At the r²SCAN level, Co on Ni's site near Ni on Si's site in NiSi2 (Fm-3m) (remark: the real crystal may never be dilute in its defects; probably only metastable against splitting into two defects) shows a Δr(Co, nearest ideal Ni site) of 0.16 angstrom.